Computed values

Q: What does r²SCAN give for CaO3Zr (Cmcm) (remark: without LO-TO splitting)?
A: The highest Γ-point phonon frequency is 719 cm-1.

Q: What does r²SCAN give for GeO8Ti3 (C222)?
A: The Δa/a (%) per 1% ΔV/V is 0.23, the axial strain εb (%) at a volume strain of 1% is 0.55 and the % change in c per 1% change in cell volume is 0.23.

Q: What does r2SCAN + spin-orbit coupling give for free holes in Na2S4O6·2H2O (C2)?
A: The thermopower S with 1e+18 carriers/cm³ at 600 K is 746 μV/K, the thermopower S with 1e+19 carriers/cm³ at 600 K is 548 μV/K, the thermopower S with 1e+20 carriers/cm³ at 600 K is 349 μV/K and the thermopower S with 1e+21 carriers/cm³ at 600 K is 148 μV/K.

Task: estimate the r2SCAN+rVV10 result for half-Heusler BiLaPd (at T = 300 K).
Answer: median MFP of heat-carrying phonons 19 nm, v_median of heat-carrying phonons 1.8 km/s and median phonon lifetime (heat-carrying modes) 9.7 ps